First-principles data

[PBEsol] zincite (zinc oxide), migration of the Br interstitial, path: the lowest for long-range travel, charge -1 (remark: a rival form or path lies close; not checked against measurements): lowest eigenvalue of the saddle-point elastic dipole tensor relative to the orientation-averaged ground state (positive for lattice expansion) = -9.3 eV, middle eigenvalue of ΔP = P_saddle − ⟨P_ground state⟩, with ⟨ ⟩ the average over orientations (positive for lattice expansion) = -5.2 eV, max. principal value of the migration dipole tensor, transition state minus orientational average of the ground state (> 0 for expansion) = -1.2 eV
[HSE06] cubic Sc2O3 [Ia-3], C migration by the interstitial mechanism, path: the lowest for long-range travel, charge -2 (remark: a rival form or path lies close; not checked against measurements): lowest eigenvalue of the saddle-point elastic dipole tensor relative to the orientation-averaged ground state (positive for lattice expansion) = -13.0 eV, middle eigenvalue of ΔP = P_saddle − ⟨P_ground state⟩, with ⟨ ⟩ the average over orientations (positive for lattice expansion) = -2.1 eV, max. principal value of the migration dipole tensor, transition state minus orientational average of the ground state (> 0 for expansion) = 9.2 eV
[HSE06] zircon-type ZrSiO4, migration of the C interstitial, path: the lowest for long-range travel along one line, charge -2 (remark: a rival form or path lies close; not checked against measurements): lowest eigenvalue of the saddle-point elastic dipole tensor relative to the orientation-averaged ground state (positive for lattice expansion) = -22.8 eV, middle eigenvalue of ΔP = P_saddle − ⟨P_ground state⟩, with ⟨ ⟩ the average over orientations (positive for lattice expansion) = -8.5 eV, max. principal value of the migration dipole tensor, transition state minus orientational average of the ground state (> 0 for expansion) = -1.3 eV
[HSE06] zinc blende aluminum arsenide, migration of the N_As–V_As pair, path: the lowest for long-range travel, charge -1 (remark: not checked against measurements): lowest eigenvalue of the saddle-point elastic dipole tensor relative to the orientation-averaged ground state (positive for lattice expansion) = -11.3 eV, middle eigenvalue of ΔP = P_saddle − ⟨P_ground state⟩, with ⟨ ⟩ the average over orientations (positive for lattice expansion) = -1.3 eV, max. principal value of the migration dipole tensor, transition state minus orientational average of the ground state (> 0 for expansion) = 13.1 eV
[HSE06] zinc blende indium phosphide [F-43m], migration of the S interstitial, path: the lowest for long-range travel, charge 0 (remark: the same calculation in r2SCAN missed its lab check): lowest eigenvalue of the saddle-point elastic dipole tensor relative to the orientation-averaged ground state (positive for lattice expansion) = -3.3 eV, middle eigenvalue of ΔP = P_saddle − ⟨P_ground state⟩, with ⟨ ⟩ the average over orientations (positive for lattice expansion) = 3.1 eV, max. principal value of the migration dipole tensor, transition state minus orientational average of the ground state (> 0 for expansion) = 3.8 eV
[RPBE] cubic tantalum carbide, migration of the N_C–V_C pair, path: the lowest for long-range travel (remark: a rival form or path lies close; not checked against measurements): lowest eigenvalue of the saddle-point elastic dipole tensor relative to the orientation-averaged ground state (positive for lattice expansion) = 4.8 eV, middle eigenvalue of ΔP = P_saddle − ⟨P_ground state⟩, with ⟨ ⟩ the average over orientations (positive for lattice expansion) = 10.3 eV, max. principal value of the migration dipole tensor, transition state minus orientational average of the ground state (> 0 for expansion) = 22.6 eV
[RPBE] B1 zirconium nitride, migration of the F_N–V_N pair, path: the lowest for long-range travel (remark: not checked against measurements): lowest eigenvalue of the saddle-point elastic dipole tensor relative to the orientation-averaged ground state (positive for lattice expansion) = 3.9 eV, middle eigenvalue of ΔP = P_saddle − ⟨P_ground state⟩, with ⟨ ⟩ the average over orientations (positive for lattice expansion) = 9.0 eV, max. principal value of the migration dipole tensor, transition state minus orientational average of the ground state (> 0 for expansion) = 16.8 eV
[PBEsol] rock salt magnesium oxide, migration of the Be_Mg–V_Mg pair, path: the lowest for long-range travel, charge -2 (remark: a rival form or path lies close; not checked against measurements): lowest eigenvalue of the saddle-point elastic dipole tensor relative to the orientation-averaged ground state (positive for lattice expansion) = -3.3 eV, middle eigenvalue of ΔP = P_saddle − ⟨P_ground state⟩, with ⟨ ⟩ the average over orientations (positive for lattice expansion) = 1.8 eV, max. principal value of the migration dipole tensor, transition state minus orientational average of the ground state (> 0 for expansion) = 13.9 eV
[RPBE] cubic nickel (Ni) [Fm-3m], migration of the Pd_Ni–V_Ni pair, path: the lowest for long-range travel (remark: a rival form or path lies close; this method missed its lab check): lowest eigenvalue of the saddle-point elastic dipole tensor relative to the orientation-averaged ground state (positive for lattice expansion) = -3.8 eV, middle eigenvalue of ΔP = P_saddle − ⟨P_ground state⟩, with ⟨ ⟩ the average over orientations (positive for lattice expansion) = 1.4 eV, max. principal value of the migration dipole tensor, transition state minus orientational average of the ground state (> 0 for expansion) = 7.0 eV
[r2SCAN] anatase (titanium dioxide), migration of the Be interstitial, path: the lowest for long-range travel, charge +2 (remark: not checked against measurements): lowest eigenvalue of the saddle-point elastic dipole tensor relative to the orientation-averaged ground state (positive for lattice expansion) = -3.4 eV, middle eigenvalue of ΔP = P_saddle − ⟨P_ground state⟩, with ⟨ ⟩ the average over orientations (positive for lattice expansion) = 2.2 eV, max. principal value of the migration dipole tensor, transition state minus orientational average of the ground state (> 0 for expansion) = 7.7 eV
[r2SCAN] wurtzite beryllium oxide, migration of the W interstitial, path: the lowest for long-range travel within one plane, charge +2 (remark: a rival form or path lies close; the supercell may bias an open shell's anisotropy; not checked against measurements): lowest eigenvalue of the saddle-point elastic dipole tensor relative to the orientation-averaged ground state (positive for lattice expansion) = -6.9 eV, middle eigenvalue of ΔP = P_saddle − ⟨P_ground state⟩, with ⟨ ⟩ the average over orientations (positive for lattice expansion) = 1.4 eV, max. principal value of the migration dipole tensor, transition state minus orientational average of the ground state (> 0 for expansion) = 17.0 eV
[r2SCAN] tetragonal rutile tin dioxide, migration of the Fe interstitial, path: the lowest for long-range travel along one line, charge +3 (remark: the supercell may bias an open shell's anisotropy; not checked against measurements): lowest eigenvalue of the saddle-point elastic dipole tensor relative to the orientation-averaged ground state (positive for lattice expansion) = 2.3 eV, middle eigenvalue of ΔP = P_saddle − ⟨P_ground state⟩, with ⟨ ⟩ the average over orientations (positive for lattice expansion) = 2.3 eV, max. principal value of the migration dipole tensor, transition state minus orientational average of the ground state (> 0 for expansion) = 2.7 eV
[r2SCAN] fluorite calcium fluoride, migration of the Ti interstitial, path: the lowest for long-range travel, charge +2 (remark: the supercell may bias an open shell's anisotropy; not checked against measurements): lowest eigenvalue of the saddle-point elastic dipole tensor relative to the orientation-averaged ground state (positive for lattice expansion) = -0.2 eV, middle eigenvalue of ΔP = P_saddle − ⟨P_ground state⟩, with ⟨ ⟩ the average over orientations (positive for lattice expansion) = 6.3 eV, max. principal value of the migration dipole tensor, transition state minus orientational average of the ground state (> 0 for expansion) = 13.2 eV
[PBEsol] tetragonal hafnium silicate (HfSiO4) [I41/amd], migration of the As interstitial, path: the lowest for long-range travel, charge +3 (remark: a rival form or path lies close; not checked against measurements): lowest eigenvalue of the saddle-point elastic dipole tensor relative to the orientation-averaged ground state (positive for lattice expansion) = -8.3 eV, middle eigenvalue of ΔP = P_saddle − ⟨P_ground state⟩, with ⟨ ⟩ the average over orientations (positive for lattice expansion) = -2.7 eV, max. principal value of the migration dipole tensor, transition state minus orientational average of the ground state (> 0 for expansion) = 6.1 eV
[HSE06] BN [F-43m], Hf migration by the interstitial mechanism, path: the lowest for long-range travel, charge +4 (remark: not checked against measurements): lowest eigenvalue of the saddle-point elastic dipole tensor relative to the orientation-averaged ground state (positive for lattice expansion) = -19.0 eV, middle eigenvalue of ΔP = P_saddle − ⟨P_ground state⟩, with ⟨ ⟩ the average over orientations (positive for lattice expansion) = 13.9 eV, max. principal value of the migration dipole tensor, transition state minus orientational average of the ground state (> 0 for expansion) = 30.2 eV
[HSE06] Si2N2O [Cmc21], W migration by the interstitial mechanism, path: the lowest for long-range travel along one line, charge +2 (remark: a change of spin could lower the barrier; the supercell may bias an open shell's anisotropy; not checked against measurements): lowest eigenvalue of the saddle-point elastic dipole tensor relative to the orientation-averaged ground state (positive for lattice expansion) = -2.5 eV, middle eigenvalue of ΔP = P_saddle − ⟨P_ground state⟩, with ⟨ ⟩ the average over orientations (positive for lattice expansion) = 3.8 eV, max. principal value of the migration dipole tensor, transition state minus orientational average of the ground state (> 0 for expansion) = 7.5 eV